* monoclinic hafnium oxide (P21/c), Pd replacing Hf, μ_tot(q = -1) = 1 μB, μ_tot(q = -2) = 0 μB, q = -2 in a metastable atomic configuration: HSE (remark: a lower electronic state was found; such energies were too low in their lab check) vertical emission energy if radiative (electron capture at charge -1) 1.28 eV, vertical photoionization energy (electron release from charge -2) 3.45 eV
* gas-phase dissociation CuCl(vtms)⁺ (rearranged) → Cu(vtms) + Cl⁺, vtms: vinyltrimethylsilane: ωB97M-V//ωB97X-D3(BJ) (remark: not checked against measurements; the double hybrid and the other functionals disagree) dissociation energy at 0 K 9.37 eV
* InGaZnO4 (P2/m), Li on Zn's site next to a vacancy of O, with its cations ordered, in its lowest form at each charge: HSE (remark: not checked against measurements) lowest principal value of the elastic dipole (positive if it expands the crystal) (charge +1, Fermi level at the valence band top) -3.1 eV, middle principal value of the elastic dipole (positive if it expands the crystal) (charge +1, Fermi level at the valence band top) -0.5 eV, highest principal value of the elastic dipole (positive if it expands the crystal) (charge +1, Fermi level at the valence band top) 1.4 eV
* atomic H adsorbed on Ru(0001) precovered with 2.9 tmm per nm², 1.02 nm² cell, tmm: trimethylenemethane: rev-vdW-DF2 shortest bond from adsorbate H to surface Ru 1.87 Å
* unsupported 6-cation-layer (001) slab cleaved from ferroelectric o-Hf0.5Zr0.5O2 (Pca21), polar axis c, Hf and Zr in alternate planes, 1×2 cell, with 2 × (OH⁻ added on the positive face and H⁺ added on the negative face), doped with 2 La for Hf and 1 O vacancy per 53 Å² cell, dopants in the outermost cation layer at the polarization's negative face: r2SCAN on r2SCAN+rVV10 geometries (remark: the same calculation in r2SCAN+rVV10 missed its lab check; the doped film is only metastable with the dopants in the middle) segregation energy from the film's middle (negative if favorable) -1.125 eV per La
* CH3CH2CH2C(ads) → CH3CH2CHC(ads) + H(ads) on the W(110) surface: optB88-vdW//rev-vdW-DF2 (remark: not checked against measurements) reaction energy (each species adsorbed separately) -0.07 eV
* gaseous PH2(SMe), name: (methanethiolato)phosphine: ωB97X-D3(BJ) zero-point energy 1.568 eV, lowest harmonic wavenumber 178 cm-1, highest harmonic wavenumber 3165 cm-1
* Ta(110) with its terrace covered by 3.3 Br per nm², etch step *TaBr3 + *Br → TaBr4(g) (the Ta is an adatom, and takes Br from the terrace), 1.23 nm² slab cell: transition-state theory on rev-vdW-DF2//r2SCAN+rVV10 (remark: not checked against measurements; a lower path may exist; a structure isn't fully relaxed; its electronic state is in doubt; the products lie above the transition state; the saddle may be that of another motion) log10 of the rate constant of crossing the barrier in s⁻¹ (25 °C) 2.1, log10 of the rate constant of crossing the barrier in s⁻¹ (250 °C) 6.7, log10 of the rate constant of crossing the barrier in s⁻¹ (600 °C) 9.2